Calculated properties

Q: What does transition-state theory on optB88-vdW//r2SCAN+rVV10 give for the reaction O-H* + Ru(cymene)(chd) → O-Ru(cymene)(chd·H)* (Ru(cymene)(chd) = (1,3-cyclohexadiene)(p-cymene)ruthenium) on a-Ta2O5 with a surface OH coverage of 4.7 per nm² (cell footprint 1.27 nm², gas pressure set to 10 Pa) (remark: r2SCAN+rVV10 missed its lab check on sticking probabilities; a lower path may exist; one patch of a glass that a learned potential made; the slab has a lower form)?
A: The kB T² d ln k/dT for the reaction from the adsorbed state at 250 °C is 0.82 eV, the decadic logarithm of the rate coefficient in s⁻¹ for reaction out of the adsorbed state at 250 °C is 4.1 and the log10 of the forward rate per site in s⁻¹ at 250 °C, ignoring the reverse reaction is 3.4.

Task: estimate the transition-state theory on r2SCAN+rVV10 result for dimethylbis(methylcyclopentadienyl)hafnium adsorbed on a full inhibitor layer of acetylacetone (enol) (bound by Hacac → C5H7O2* + ½ H2; 2.7 per nm²), less one molecule per cell, on clean W(110) surface (cell footprint 1.48 nm², gas pressure set to 10 Pa) (remark: not checked against measurements; with estimated vibrations).
Answer: log10 of the equilibrium fractional coverage of the molecular (non-dissociated) precursor state at 250 °C, ignoring its reactions 0.0

Task: estimate the transition-state theory on r2SCAN+rVV10 result for the reaction O-H* + Mo(PhEt)2 → O-Mo(PhEt)(PhEt·H)* (Mo(PhEt)2 = bis(ethylbenzene)molybdenum) on w-CoO(0001) with a bridging OH density of 5.7 × 10¹⁴ cm⁻² (Co native oxide model) (cell footprint 1.40 nm², gas pressure set to 10 Pa) (remark: this method missed its lab check on sticking probabilities; a lower path may exist; the product can fall back, so it assumes a further step that takes 1 s; with estimated vibrations).
Answer: log10(r_net / s⁻¹) per site at 150 °C, competing reactions neglected -12.9, log10(r_net / s⁻¹) per site at 250 °C, competing reactions neglected -13.2, log10(r_net / s⁻¹) per site at 350 °C, competing reactions neglected -13.4 and log10(r_net / s⁻¹) per site at 450 °C, competing reactions neglected -13.5

Task: estimate the r2SCAN+rVV10 result for Mo(CO)6 adsorbed on a full inhibitor layer of benzenethiol (bound by PhSH → C6H5S* + ½ H2; 2.8 per nm²), less one molecule per cell, on clean TiN (100) facet (1.78 nm² periodic slab model) (remark: not checked against measurements; its electronic state is in doubt).
Answer: molecular adsorption energy (negative if bound) -0.98 eV